Computed values

## adsorbate-free Si(001)-(2x1), band of the Ge-B stretch of BH2 bonded to two Ge (mixed with the skeletal bend at GeH bonded to B, Ge and two Si; the higher in wavenumber of 2 such; one mode per cell) at the reacting site after the step BH3(g) → BH2* + H* (at the two atoms of one dimer (bare Ge and bare Ge)), 2.4 nm² cell
rev-vdW-DF2 results
remark: the product may have lower forms
average length of the bonds undergoing the stretching vibration: 1.994 angstrom